Compound; Space group; System; Functional; Remark; Result
diamond cubic Si; Fd-3m; Al_Si-O_i, net spin 0 μB at charge +1 and 1 μB at charge 0; r²SCAN; "one charge is never the lowest (negative U); one charge would lose its carrier to a band; this method missed its lab check"; "donor level (+/0) above Ev -0.08 eV; donor level (+/0) below Ec 0.86 eV"
interstitial H in amorphous In-Ga-Sn-Zn oxide (In:Ga:Sn:Zn = 2:1:1:2); -; -; HISS; "a learned potential made the glass; leaves out levels buried in the valence band"; standard deviation across sites of the occupied Kohn–Sham hydrogen level, in the -1 charge state 0.20 eV
a-InGaO (In:Ga = 1:2); -; "Ga atom (bonded to 4 O; 3.63 Å from the defect) at an O vacancy holding one H (charge -1; as H on metal; the missing O was bonded to 2 In and 1 Ga; nearest metals In at 1.9 Å, In at 1.9 Å, Ga at 1.9 Å, In at 3.3 Å and Ga at 3.5 Å)"; r²SCAN; "such values missed their lab check; a learned potential made the glass; metals trap two of the electrons, and in HSE06 such forms are almost never as stable as charge +1; the sign means little, as η is near 1"; "NQCC C_Q for Ga-71 -8.1 MHz; asymmetry parameter η of the electric field gradient tensor 0.91"
hexagonal La2O3; P-3m1; N_O-Si_La, charge -2, at a 6-fold site of O, C1 but nearly Cs symmetry, atom: the defect's Si, with 2 O, 1 N and 4 La as neighbours; r²SCAN; -; "on-site IFC along the stiffest principal axis (rest of the lattice fixed) 20.3 eV/Å²; on-site force constant along the intermediate principal axis (all other atoms fixed) 19.2 eV/Å²; on-site IFC (softest axis, other atoms fixed) 17.1 eV/Å²"
ZnO (zinc oxide); P63mc; interstitial Na atom at a perfect basal ⟨a⟩ screw dislocation, Burgers vector 1/3⟨11-20⟩, line along ⟨11-20⟩, core structure: shuffle set, in the middle of a six-membered ring, one defect per 12.9 Å of line; r²SCAN; this method missed its lab check in Si; defect–dislocation interaction energy at defect charge q = +1, with attraction counted as positive 0.31 eV
reconstructed a-SiO2 surface with OH, further modified with 4.1 HF per nm²; -; recoil ejection of SiF2(OH) from the surface, kick along the outward normal to the group SiF2(OH) as a whole, which has 1 Si-O bond to the surface and whose Si lies 2.76 Å below the highest atom, 1.45 nm² cell at 0 K; r²SCAN; "not checked against measurements; a learned potential made the glass"; energy to remove a neutral SiF2(OH) fragment to infinity without any relaxation 7.25 eV
Al2O3 on GaN(0001); -; "Al atom (bonded to 4 O at 1.73 to 1.82 Å; 3.2 Å from the defect's centre; 1.6 Å into the amorphous Al2O3 from the interface at the Ga face (0001) of GaN) at an O vacancy with added H (charge +3; 2.7 Å into the amorphous Al2O3 from the interface at the Ga face (0001) of GaN) in a stack"; HSE06 ΔSCF; "atoms' shifts narrowly missed their lab check; one small model of the interface; the glass has partly ordered; includes a wider rearrangement of the stack; atoms move off their sites; the passivant doesn't stay bonded at the defect; the frozen core made Al's shifts 12% off in test molecules"; ΔBE(Al 2p) vs. the interior mean of defect-free amorphous Al2O3 0.50 eV
a-GaZnO (Ga:Zn = 5:1); -; "Ga atom (bonded to 4 O; 2.79 Å from the defect) at interstitial H (charge -1; as a hydroxyl; nearest metals Ga at 2.5 Å, Ga at 2.8 Å, Ga at 2.8 Å, Ga at 2.8 Å and Zn at 3.2 Å)"; LAK on r2SCAN geometries; "such values missed their lab check; a learned potential made the glass; metals trap two of the electrons"; NQCC C_Q for Ga-71 12.7 MHz
a-InGaO (In:Ga = 1:5); -; "In atom (bonded to 6 O; 3.62 Å from the defect) at interstitial H (charge -1; as H on metal; nearest metals Ga at 1.6 Å, In at 2.0 Å, In at 3.3 Å, Ga at 3.4 Å and Ga at 3.5 Å)"; r²SCAN; "not checked against measurements; a learned potential made the glass; usually not the lowest form at this charge; without the cell's charged background, about 0.2 eV higher per unit of positive charge; with the core hole its sign may differ"; "In 1s XPS binding energy shift (initial-state approximation) referenced to the mean of all In sites in the defect-free film -0.73 eV; initial-state chemical shift of the In 1s XPS binding energy from the same atom's defect-free value 0.00 eV"
the reaction Rh(CH2CHCH2)(CO)2* → Rh(CH2CHCH2)(CO)* + CO* on Si-terminated MnP-type RhSi(011) (axes b < a < c) precovered with 12.6 Si per nm²; -; 1.58 nm² cell; harmonic transition-state theory on optB88-vdW//rev-vdW-DF2; "the same calculation in rev-vdW-DF2 missed its lab check on clean surfaces' barriers; the barrier may be too high, as the path starts above the reactants' lowest state; the search may have missed a lower arrangement of the layer; may be too fast, as any rise to the separated fragments isn't counted"; log₁₀ of the surface reaction probability per collision from the gas phase at 300 °C 0.0
a-InZnO (In:Zn = 5:1); -; "O atom (neighbours Zn at 1.97 Å (which has 4 O), In at 2.12 Å (6 O), In at 2.21 Å (6 O), In at 2.29 Å (3 O); 3.16 Å from the defect) at an O vacancy (charge 0; the missing O was bonded to 3 In; nearest metals In at 1.6 Å, In at 1.9 Å, In at 2.1 Å, In at 3.6 Å and In at 3.6 Å), 1 eV broadening, energy scale calibrated to ZnO's measured peak"; r2SCAN with half a core hole; "not checked against measurements; a learned potential made the glass"; peak photoabsorption cross section in the single-peaked O K-edge spectrum 1.35 Mb
CH3CH(CH3)OH* → CH3CH(CH3)O* + H* on Cp-precovered Mo(110) (2.3 Cp/nm²); -; 1.75 nm² cell; rev-vdW-DF2; "this method missed its lab check on clean surfaces' barriers; the clean surface's cell may differ in width"; TS energy shift, covered minus clean surface, gas-referenced 0.17 eV
Si dangling bond (backed by three Si) with added Br near the interface of SiO2 on Si0.75Ge0.25(001) strained to Si; -; 0.8 Å into the Si0.75Ge0.25 from interface 2; HSE06; one site in one model; "total spin moment in charge state 0 0.00 μB; shortest bond length of the Br atom, to Si, charge state 0 2.208 Å; IAO charge on the bromine atom (q = 0) -0.15 e"
a-GaZnO (Ga:Zn = 1:1); -; "Ga atom (bonded to 4 O; 2.99 Å from the defect) at an O vacancy with one H 2.2 Å away (charge -1; as H on metal; the missing O was bonded to 2 Ga and 2 Zn; the metals nearest to the vacant site are Ga at 1.4 Å, Ga at 1.6 Å, Zn at 2.1 Å, Zn at 2.6 Å and Zn at 2.7 Å)"; r²SCAN; "not checked against measurements; a learned potential made the glass; metals trap two of the electrons; without the cell's charged background, about 0.2 eV higher per unit of positive charge; with the core hole its sign may differ"; "Ga 1s XPS binding energy shift (initial-state approximation) referenced to the mean of all Ga sites in the defect-free film -0.05 eV; initial-state chemical shift of the Ga 1s XPS binding energy from the same atom's defect-free value 0.10 eV"
monoclinic HfO2; P21/c; In_Hf-Nb_Hf, net spin 1 μB at charge -1 and 2 μB at charge -2, in a metastable form at charge -1; DD-r2SCAN; "the pair isn't bound at some charges; the host also self-traps holes; such values missed their lab check"; full width at half maximum of the emission band at 0 K for hole capture at charge -2 0.56 eV
TiSi (titanium silicide); Pnma; Mg_Ti; optB86b-vdW on r2SCAN geometries; not checked against measurements; heat of solution of magnesium (references: bulk Mg and bulk Ti) 2.31 eV
gaseous Ru(NH3); -; name: ammineruthenium; binary-encounter-Bethe (BEB) theory on G0W0 levels//ωB97X-D3(BJ); "not checked against measurements; a ground state's spin is unsure"; "total electron-impact ionization cross section Q_ion(8 eV) 1.65 Å²; total electron-impact ionization cross section Q_ion(10 eV) 3.04 Å²; total electron-impact ionization cross section Q_ion(12 eV) 4.41 Å²; total electron-impact ionization cross section Q_ion(15 eV) 6.10 Å²; total electron-impact ionization cross section Q_ion(20 eV) 8.19 Å²; total electron-impact ionization cross section Q_ion(30 eV) 10.6 Å²"
wz-Al0.67Sc0.33N:Ca,Hf with 4.17% Ca and 4.17% Hf as percentages of all cation sites; -; stress-free, one quasi-random Al28Sc16Hf2Ca2N48 cell, lowest unconstrained path found for polarization reversal in 48 formula units; r2SCAN+rVV10; -; "average volume per cation in the transition-state structure 22.79 Å³; c/a ratio at the saddle point 1.261; theoretical band gap Eg (at the transition state) 1.7 eV"
SiHCl3* scission to SiHCl2* + Cl* over Ni-terminated δ-phase Ni2Si (100) (lattice axes b < a < c) carrying 5.7 preadsorbed CO per nm²; -; 1.05 nm² cell; harmonic transition-state theory on rev-vdW-DF2; "this method missed its lab check on clean surfaces' barriers; the layer rearranges into a higher form than its reference, and a lower one may exist; it may split as it lands; the saddle has no imaginary mode on a rigid slab; the barrier may be too low, as DFT didn't follow the whole path"; "log10 of the forward rate coefficient in s⁻¹ at 200 °C 7.3; log10 of the forward rate coefficient in s⁻¹ at 300 °C 8.2; log10 of the forward rate coefficient in s⁻¹ at 400 °C 8.8"
Ru(0001), with a quarter layer of O in hcp hollows (2×2); -; "band of the skeletal bend at N bonded to two C, Ru and Ti (the lower in wavenumber of 2 such; one mode per cell) at the reacting site after the step Ti(NMe2)4 → Ti(NMe2)3* + NMe2*, 1.0 nm² cell"; GGA-PBEsol; "such values missed their lab check in r2SCAN+rVV10; the product may have lower forms"; ω_harm 452 cm^-1
gallium interstitial in amorphous Mo2C; -; relaxed from the largest voids, mean over sites; PBEsol on r2SCAN geometries; "not checked against measurements; a learned potential made the glass"; solution energy with bulk gallium as the reference state 1.06 eV
4H-SiC; P63mc; B on Si's site next to Ga on Si's site, 4H polytype, charge -1, spin 1/2, on the hexagonal site of Si and the hexagonal site of Si, about C1 symmetry, nucleus: Si with 4 C at 1.88 to 1.90 Å, 1.89 Å from the atom with the most spin; PBEsol on HSE06 geometries; -; Voronoi spin population of the atom 0.006 electrons
gaseous RuBr2(CO)4; -; name: dibromotetracarbonylruthenium; binary-encounter-Bethe (BEB) theory on G0W0 levels//ωB97X-D3(BJ); not checked against measurements; "total electron-impact ionization cross section Q_ion(10 eV) 0.386 Å²; total electron-impact ionization cross section Q_ion(12 eV) 2.09 Å²; total electron-impact ionization cross section Q_ion(15 eV) 5.25 Å²; total electron-impact ionization cross section Q_ion(20 eV) 10.1 Å²; total electron-impact ionization cross section Q_ion(30 eV) 17.9 Å²; total electron-impact ionization cross section Q_ion(50 eV) 24.2 Å²"
aqueous Si–Si hydrolysis of the silicon model cluster Si(OH)3–Si(SiH3)3; -; 3 further explicit waters, in pure water, associative path; LC-ωPBE-D3(BJ)/SMD//B3LYP-D4; this method missed its lab check; "G(reactant complex) − G(separated reactants) at 25 °C 9.4 kJ/mol; Gibbs free energy of the first intermediate (adduct) relative to the separated reactants at 25 °C 60.2 kJ/mol; G_TS2 − ΣG(isolated reactants) at 25 °C (cleavage of the Si–Si bond and transfer of H) 83.2 kJ/mol; ΔG of the second intermediate vs. separated reactants (bond broken, new group bound to the center, 25 °C) 56.4 kJ/mol; Gibbs energy ΔG of transition state 3 (involving 2 hydrogen transfers) at 25 °C referenced to the reactants at infinite separation 57.4 kJ/mol; product-complex free energy at 25 °C, referenced to the free reactants -67.8 kJ/mol"